{"formula": "diamond cubic Si", "sg": "Fd-3m", "case": "Ge on Si's site next to interstitial H, charge 0, spin 1/2, about C3v symmetry, nucleus: Si with 1 H at 1.58 Å and 3 Si at 2.32 Å, 3.29 Å from the atom with the most spin", "xc": "hybrid DFT (HSE06)", "remark": "this charge is never the stable one; probably depends on the cell's size", "N↑ − N↓ in the atom's Voronoi cell [electrons]": 0.131, "integrated s spin density inside the atomic PAW sphere [electrons]": 0.011, "net p-electron spin within the atom's projector augmented-wave sphere [electrons]": 0.059, "d-projected spin magnetization within the atom's PAW sphere [electrons]": -0.001}